Calculated properties

the trigonal Si4CGe3 (11-20) surface in P3m1 (9.2 Å thick film) was studied in r²SCAN, where its conduction band minimum below the vacuum level equals 4.59 eV. A neutral O vacancy (next to 1 Cr and 2 Pd) in a sheet of CrPd2O6 (27-atom cell, from the pure elements) was studied in PBEsol (remark: doubtful: the run may have ended in a false, metastable or unconverged electronic or spin state), where its formation energy E_f equals 1.81 eV. Within r²SCAN, Cd incorporated on the Ag sublattice (Cd_{Ag}) in rhombohedral Ba4Ag2Ga in R-3m (1/8 substitution) is found to have a unit cell dimension a of 5.805 Å, a unit-cell edge length c of 28.23 Å, an average distance from the dopant site to its 8 nearest neighbors of 3.612 Å and a relative change in volume per atom of 0.803 %. the orthorhombic Au6Cu5 (001) surface in Immm (11.8 Å thick film) was studied in PBEsol, where its N(E) within ~0.2 eV of E_F equals 0.286 states/eV per atom. Within HSE06, AgSbTe in C2/m (remark: doubtful: it relaxed to a cell whose proportions differ from the given one's by over 8%) is found to have a calculated energy gap of 0.22 eV. Within PBEsol, the tetragonal Mg5Au4Ge (110) surface in P4/mmm (9.2 Å thick film) is found to have a γ_surf of 0.93 J m-2. the CsCl-type cesium hydride (110) surface (10.5 Å thick film) was studied in LDA (remark: doubtful: it includes the strain energy of another functional's geometry), where its γ_surf equals 0.25 J m-2. A neutral O interstitial in ScGaO3 in P63/mmc (30-atom cell, from the pure elements) was studied in PBEsol, where its formation energy E_f equals 0.28 eV. Within HSE06, orthorhombic Zn6S5Se in C222 is found to have a bulk modulus of 73 GPa. the tetragonal Sc5SiSe4 (100) surface in I4/m (4.3 Å thick film) was studied in HSEsol (remark: doubtful), where its E_vac − E_F equals 3.22 eV. Vanadium incorporated on the Ti sublattice in orthorhombic CsNaTiO3 in Cmcm (1/8 substitution) was studied in GW (G₀W₀@r2SCAN), where its calculated widest gap in the density of states around E_F equals 3.301 eV and its calculated E_LUMO − E_HOMO equals 3.301 eV. A neutral In-on-P antisite defect (In_{P}) (site 4 of 4) in monoclinic In7P4As2Sb in Cm (42-atom supercell, referenced to the pure elements) was studied in r²SCAN, where its formation energy E_f equals 2.24 eV. Within WC, I incorporated on the Te sublattice (I_{Te}) (site 2 of 2) in a sheet of Mo5S7SeTe2 (25% I doping) (remark: doubtful) is found to have an E_vac − E_F of 4.30 eV. Within r²SCAN, Co incorporated on the Ru sublattice (Co_{Ru}) in tetragonal RuRhNi2Al4 in P4/mmm (1/4 substitution) is found to have a N(E) within ~0.4 eV of E_F of 0.393 states/eV per atom, a near-E_F spin polarization of 2.93 % and a largest atomic spin magnetic moment of 1.323 Bohr magnetons. the tetragonal MgZr2As2 (101) surface in P4/mbm (12.8 Å thick film) was studied in LDA, where its E_vac − E_F equals 3.99 eV. A neutral H vacancy (V_{H}) in a sheet of H2Cd2O3 (28 atoms/cell) was studied in BLYP, where its net spin magnetisation per cell equals 1 Bohr magnetons and its largest atomic spin magnetic moment equals 0.362 Bohr magnetons.